Task: estimate the DFT-r2SCAN result for Ir3Zn2Ga2 (R-3m).
Answer: interband part of Im ε(ω) at a photon energy of 3 eV 7.1 and interband part of Im ε(ω) at a photon energy of 5 eV 7.4